| compound | space group | theory | heat of formation [eV atom⁻¹] |
|---|---|---|---|
| CuInSiS4 | I-4 | DFT-LDA | -0.67 |